A two-dimensional crystal of β-TeI in C2/m (2 layers) was studied in DFT (LDA), where its effective mass of electrons equals 0.35 m_e. Within DFT (r2SCAN), Zr-site W in tetragonal MgZr2As2 in P4/mbm (1 in 12) is found to have a density of electronic states g(E) within roughly 0.4 eV on either side of the Fermi level of 0.497 states/eV per atom. A neutral missing Al atom in orthorhombic Ag4Zn2Al in Cmmm (28-atom cell, from the pure elements) was studied in DFT (r2SCAN) (remark: doubtful: it includes the strain energy of another functional's geometry), where its formation enthalpy equals 1.15 eV. A two-dimensional crystal of monoclinic SbSe2 in C2/m (2 layers) was studied in revTPSS, where its effective mass of electrons equals 0.37 m_e. The (110) surface of cubic Rb2LiAlH6 in Fm-3m (11.3 Å film) was studied in HISS, where its calculated bandgap energy equals 3.66 eV. Pd-site vanadium in NiAs-type PdTe (1 in 16) was studied in DFT (PBEsol), where its density of electronic states g(E) within roughly 0.4 eV on either side of the Fermi level equals 0.568 states/eV per atom, its spin polarisation of the electronic states near the Fermi level equals 7.21 %, its total spin moment per cell equals 2.196 Bohr magnetons and its highest spin moment of any atom equals 1.877 Bohr magnetons. The (010) surface of orthorhombic TaMn2B4 in Immm (7.8 Å film) was studied in hybrid DFT (HSE06), where its calculated bandgap energy equals 0.00 eV. The (110) surface of cubic Cs2LiFeCl6 in Fm-3m (14.1 Å film) was studied in MS-PBEl (remark: not the ground state), where its net magnetization equals 0.50 Bohr magnetons per atom.